{"compound": "unfunctionalized MgO(100)", "system": "ordered monolayer of the carboxylic acid C9H18O2 (R-COOH → RCOO* + H*, R = octyl, H* on a surface anion), 4.55 molecules per square nanometre, with 2 in the computational cell", "method": "rev-vdW-DF2", "remark": "this kind of calculation missed its lab check; such tilts were far too large", "mean chain tilt from the substrate normal [deg]": 36}
{"compound": "bare m-ZrO₂(001) surface", "system": "ordered monolayer of the alcohol C18H38O (R-OH → RO* + H*, R = octadecyl, H* on a surface anion), 2.48 molecules per square nanometre, with 2 in the computational cell", "method": "rev-vdW-DF2", "remark": "this kind of calculation missed its lab check; such tilts were far too large", "mean chain tilt from the substrate normal [deg]": 64.5}
{"compound": "bare Al(111)", "system": "ordered monolayer of the carboxylic acid C13H23F3O2 (R-COOH → RCOO* + ½ H2, R = 12,12,12-trifluorododecyl), 4.15 molecules per nm², 2 per cell", "method": "rev-vdW-DF2", "remark": "this kind of calculation missed its lab check; such tilts were far too large", "mean chain tilt from the substrate normal [deg]": 41.5}
{"compound": "Si(111), with one OH on each top Si atom", "system": "ordered monolayer of the silanetriol C18H40O3Si (O-H* + R-Si(OH)3 → O-Si(OH)2R* + H2O, R = octadecyl), 3.91 molecules per square nanometre, with 2 in the computational cell", "method": "rev-vdW-DF2", "remark": "this kind of calculation missed its lab check; such tilts were far too large; the silanes aren't cross-linked", "mean chain tilt from the substrate normal [deg]": 46.5}